Computed values

Formula & Symmetry & System & Functional & Remark & Result \\
\hline
amorphous In-Ga-Zn oxide (In:Ga:Zn = 1:1:2) & - & O atom (bonded to 2 In and 1 Ga; to 2 In, 1 Ga and 1 Zn without the defect; 3.42 Å from the defect) at interstitial H (charge -1; as a hydroxyl; nearest metals Ga at 2.3 Å, Zn at 2.5 Å, Ga at 2.5 Å, Ga at 2.8 Å and Zn at 3.0 Å) & r2SCAN & not checked against measurements; a learned potential made the glass; metals trap two of the electrons, and in HSE06 such forms are almost never as stable as charge +1; includes a lasting rearrangement of the glass; without the cell's charged background, about 0.2 eV higher per unit of positive charge; with the core hole its sign may differ & initial-state O 1s binding-energy shift (relative to its element's mean in the defect-free film) -0.06 eV; initial-state O 1s binding-energy shift (relative to the same atom without the defect) -0.94 eV \\
monoclinic HfO$_2$ & P2$_1$/c & defect pair of a magnesium substitutional on hafnium and a scandium substitutional on hafnium (Mg$_\text{Hf}$–Sc$_\text{Hf}$), charge 0, spin 1/2, about C1 symmetry, nucleus: Sc with 7 O at 2.10 to 2.28 Å, part of the defect, 2.28 Å from the atom with the most spin & DD-PBE0 on HSE06 geometries & not checked against measurements & quadrupole coupling eQVzz/h of ⁴⁵Sc -17.9 MHz \\
Ge & - & defect pair of a substitutional aluminum dopant and fluorine at an interstitial site (Al$_\text{Ge}$–F$_\text{i}$), at the experimental lattice parameters, q = 0, point group C1, nearly Cs & HSE06 & the cell may be too small & bond length Al-F (at the defect, 64-site cell, one k-point) 1.752 Å \\
Ru & P63/mmc & interstitial S, most stable site, S next to 6 Ru, S taken from H2S with release of H2 & PBEsol on rescaled r²SCAN geometries & not checked against measurements; the small cell strains the interstitial, raising its energy & solution energy (without zero-point energy) 4.10 eV; solution energy (with zero-point energy from r2SCAN) 4.05 eV \\
dissociation of adsorbed 1,3-cyclohexadiene into adsorbed cyclo[CH$_2$CHCHCHCHCH] and adsorbed H on Rh(100) & - & chd: 1,3-cyclohexadiene & optB88-vdW//rev-vdW-DF2 & the same calculation in rev-vdW-DF2 missed its lab check & activation barrier from the adsorbed reactant 0.25 eV; energy of the transition state relative to the gas-phase reactant -2.33 eV \\
Ta(110) with a terrace F coverage of 7.3 nm⁻² & - & etch step *TaO + *F → TaOF(g) (the Ta is an adatom, and takes F from the terrace), 1.23 nm² surface cell & RPBE//r²SCAN+rVV10 & not checked against measurements & activation barrier 0.24 eV; reverse barrier (from the adsorbed products) 0.38 eV; overall barrier (largest rise from any state to a later one, desorption included) 3.85 eV \\
cation-anion co-doped HfO$_2$ (Al on 3.12% of metal sites, H on 1.56% of anion sites) in the antipolar orthorhombic Pbca phase & - & unstressed, disorder represented by a single Hf$_{31}$AlO$_{63}$H quasirandom cell & PBEsol & not checked against measurements & shortest edge of the pseudocubic cell 4.981 Å; middle edge of the pseudocubic cell 5.030 Å; longest edge of the pseudocubic cell 5.203 Å \\
reaction Ni(CH2CHCH2)(Cp)* → Ni(cyclo[CCHCHCHCH])(CH2CHCH2)* + H* on Al/Ni-terminated NiAl(110) precovered with 22.4 Ni per nm² & - & surface cell area 0.94 nm² & harmonic transition-state theory on RPBE//rev-vdW-DF2 & the barrier may be too high, as the path starts above the reactants' lowest state; only an estimate, as no saddle converged; may be too fast, as any rise to the separated fragments isn't counted & log10 of the reaction probability per collision from the gas (300 °C) -1.9 \\
a free-standing (110) film of 10 cation layers cut from rock salt (Fm-3m) GaN & - & 2×2 cell, with 5 H2O taken up on each face per 50 Å² cell & r²SCAN+rVV10 & not checked against measurements & mean bond length of NH bound to 4 cations (inside the film) 2.10 Å; mean Bader charge of NH bound to 4 cations (inside the film) -1.15 e; mean bond length of O bound to 4 cations (inside the film) 2.08 Å; mean Bader charge of O bound to 4 cations (inside the film) -1.37 e \\
a-In–Ga–Zn–O with cation ratio In:Ga:Zn = 2:1:3 & - & In atom (bonded to 6 O; 2.71 Å from the defect) at interstitial H (charge +1; as a hydroxyl; nearest metals In at 2.5 Å, In at 2.6 Å, Ga at 2.6 Å, Zn at 2.7 Å and In at 2.7 Å) & r2SCAN & not checked against measurements; a learned potential made the glass; without the cell's charged background, about 0.2 eV higher per unit of positive charge; with the core hole its sign may differ & initial-state In 1s binding-energy shift (relative to its element's mean in the defect-free film) 0.30 eV; initial-state In 1s binding-energy shift (relative to the same atom without the defect) 0.13 eV \\
interstitial carbon at the Σ = 5 (310)[001] symmetrical tilt grain boundary in Al$_3$Sc (L12 structure) & - & one solute per 1.06 nm² of boundary area & PBEsol & not checked against measurements & Rice-Wang change in the work of separation per solute atom (negative if embrittling) (solute at its most stable site on either fracture surface) -0.11 eV \\
alpha-AlF3 & R-3c & C on F's site & r²SCAN with HSE06 band edges & - & highest stable charge 5 e \\
adsorbate-free Ir(111) & - & surface Ir atom (bonded to 9 Ir, and to C and Ir of the adsorbate; 0.2 Å above the adsorbate-free surface's top heavy atom) beside intact adsorbed (1,5-cyclooctadiene)(ethylcyclopentadienyl)iridium, surface coverage 0.63 nm⁻² & r²SCAN ΔSCF on r²SCAN+rVV10 geometries & its lab check passed, but had no case like this; partly dissociated, with a bond stretched by over 18% & core-level Ir 4f7/2 binding energy (from the Fermi level, calibrated to one measured line) 60.51 eV; core-level Ir 4f7/2 binding-energy shift (relative to the substrate's own line) -0.30 eV; initial-state part of the Ir 4f7/2 shift (relative to the substrate's own line) -0.47 eV; final-state (screening) part of the Ir 4f7/2 shift (relative to the substrate's own line) 0.17 eV \\
rutile TiO2 & P42/mnm & Cr on Ti's site, charge 0, spin 1, about C2 symmetry, nucleus: O with 2 Ti at 1.90 to 2.01 Å and 1 Cr at 1.93 Å, 1.93 Å from the atom with the most spin, mean of 2 alike & HSE06 & - & principal ¹⁷O hyperfine value (smallest in size) -1.72 MHz; principal ¹⁷O hyperfine value (middle in size) 2.40 MHz; principal ¹⁷O hyperfine value (largest in size) 6.37 MHz; core-polarization part of the isotropic ¹⁷O hyperfine coupling -0.38 MHz \\
W & Im$\bar{3}$m & step along the [01$\bar{1}$] direction, of the type produced by an offcut toward (111), on the (211)-oriented surface, no reconstruction, monolayer-high, from the (322) vicinal surface with 9.1 Å wide terraces & LDA on rescaled PBEsol geometries & such dipoles came out smaller than the few measured ones & step dipole moment per period (positive if it lowers the work function) 0.167 D \\
gas-phase dissociation S(OH)(OtBu) → S(OH) + OtBu & - & - & r²SCAN-D4//ωB97X-D3(BJ) & not checked against measurements & bond dissociation energy at 0 K 2.64 eV \\